1. BaSr$_2$Y$_3$Ag$_3$In$_3$ [Imm2]: PET-OMAD-S (machine-learned potential) enthalpy of formation -0.28 eV atom⁻¹
2. RbPdF$_6$ [R$\bar{3}$m]: PBEsol enthalpy of formation -1.64 eV atom⁻¹
3. HfZr3Ti2N4 [Cm]: r2SCAN+rVV10 (remark: doubtful: it includes the strain energy of another functional's geometry) enthalpy of formation -1.74 eV atom⁻¹
4. Co$_2$Ni [I4$_1$/amd]: r²SCAN (remark: doubtful: it includes the strain energy of another functional's geometry) enthalpy of formation -0.02 eV atom⁻¹
5. Sr$_2$In$_3$GaS$_8$ [P222]: vdW-DF3-opt1 (remark: doubtful: it includes the strain energy of another functional's geometry) enthalpy of formation -1.16 eV atom⁻¹
6. Fr$_4$RbBr$_5$ [Immm]: r2SCAN+rVV10 enthalpy of formation -2.10 eV atom⁻¹
7. D019 Fe$_3$Ge [P6$_3$/mmc]: optPBE-vdW (remark: doubtful: it includes the strain energy of another functional's geometry) enthalpy of formation -0.05 eV atom⁻¹
8. RhCo$_3$Pt [R3m]: PBEsol enthalpy of formation 0.07 eV atom⁻¹
9. Ti$_4$Co$_2$Al$_5$ [P2/m]: rVV10 enthalpy of formation -0.41 eV atom⁻¹
10. YSO [Cmce]: LDA (remark: doubtful: it includes the strain energy of another functional's geometry) enthalpy of formation -2.96 eV atom⁻¹
11. Si$_2$SSe$_3$ [C2/m]: r²SCAN (remark: doubtful: it includes the strain energy of another functional's geometry) enthalpy of formation -0.57 eV atom⁻¹
12. HfTiZr$_2$Ni$_2$Si$_6$ [Cm]: PBEsol enthalpy of formation -0.54 eV atom⁻¹
13. V$_3$Al$_2$C [P4$_1$32]: PBEsol enthalpy of formation -0.43 eV atom⁻¹
14. La$_5$Ga$_2$ [Ibam]: PBEsol enthalpy of formation -0.34 eV atom⁻¹
15. Ti4SiN3 [P63/mmc]: PET-MAD-S 1.6 (machine-learned potential) enthalpy of formation -1.67 eV atom⁻¹
16. Ni$_{12}$AlSi$_3$ [P4/mmm]: LDA (remark: doubtful: it includes the strain energy of another functional's geometry) enthalpy of formation -0.51 eV atom⁻¹
17. Pd$_2$PTe$_3$ [P$\bar{3}$m1]: HSE06 (remark: doubtful: it includes the strain energy of another functional's geometry) enthalpy of formation -0.25 eV atom⁻¹
18. RbCaF$_3$ [P4/mbm]: r²SCAN enthalpy of formation -3.72 eV atom⁻¹
19. HfZrAg [I4mm]: TM (remark: doubtful: it includes the strain energy of another functional's geometry) enthalpy of formation -0.09 eV atom⁻¹
20. BaSrAg$_4$Sn$_2$S$_4$Se$_4$ [P2]: PBEsol enthalpy of formation -0.72 eV atom⁻¹
21. Hf$_2$AsP [P6$_3$/mmc]: SCAN+rVV10 (remark: doubtful: it includes the strain energy of another functional's geometry) enthalpy of formation -1.30 eV atom⁻¹
22. Zn$_4$P$_2$SbAs$_5$ [Cm]: PET-OMAD-S (machine-learned potential) enthalpy of formation -0.03 eV atom⁻¹
23. SbS$_2$ [C2/m]: PET-OMat-S+D3(BJ) (machine-learned potential) enthalpy of formation -0.34 eV atom⁻¹
24. BaCu$_2$P$_4$ [Fddd]: HSE06 (remark: doubtful: it includes the strain energy of another functional's geometry) enthalpy of formation -0.56 eV atom⁻¹
25. monoclinic Sn4Ge4SeSTe6 [Cm]: SevenNet-l3i5 (machine-learned potential) (remark: doubtful: it includes the strain energy of another functional's geometry) enthalpy of formation -0.19 eV atom⁻¹
26. Y$_3$Ru$_2$Au [P4/mmm]: r²SCAN enthalpy of formation -0.58 eV atom⁻¹
27. Hf3SnSe6Te2 [Cm]: r2SCAN+D3(BJ)+SOC (remark: doubtful: it includes the strain energy of another functional's geometry) enthalpy of formation -1.12 eV atom⁻¹
28. Nb$_2$VAu$_2$ [I4/mmm]: r²SCAN enthalpy of formation -0.15 eV atom⁻¹
29. Mg$_2$AgAlS$_4$ [I$\bar{4}$2m]: r²SCAN enthalpy of formation -1.31 eV atom⁻¹
30. Cu$_2$Al [P$\bar{3}$m1]: PET-MAD-S 1.6 (machine-learned potential) enthalpy of formation -0.21 eV atom⁻¹; vs experimental value: Cu2Al (phase not stated): formation enthalpy = -0.239 eV/atom (298 K)
31. Ti$_2$TeSe$_6$ [C2/m]: SevenNet-0+D3(BJ) (machine-learned potential) enthalpy of formation -0.78 eV atom⁻¹
32. Sr4BiBr5 [C2/m]: HSE06 enthalpy of formation -2.05 eV atom⁻¹